Cd1 Te1 was studied in PBE0, where its theoretical Eg equals 1.74 eV. Experimentally, it has a band gap of 1.56 eV (zincblende, 300 K).